First-principles data

8H-SiC [P63mc], started as P63mc (form 2) by PBEsol → energy relative to the P63mc (form 1) structure 0.32 meV/atom